Computed values

r2SCAN+U predicts that V2Si2O7 [Fd-3m] has a mean Bader effective charge Q_B of V of 1.97 e, a mean Bader effective charge Q_B of Si of 3.35 e and a mean Bader effective charge Q_B of O of -1.52 e.
r2SCAN gives Y4Zr2In3N3 [C2/c] a shortest Zr–N bond length of 2.26 Å, a shortest Y–N bond length of 2.42 Å and a minimum In–In interatomic distance of 3.07 Å.
r2SCAN predicts that Ca7Au3 [Pbca] has a shortest Ca–Au bond length of 2.95 Å.
r2SCAN gives ErMg2 [P6_3/mmc] a L* of 75, a CIELAB red-green coordinate a* of 3, a b* (CIELAB color) of -8 and a chroma C* of 9.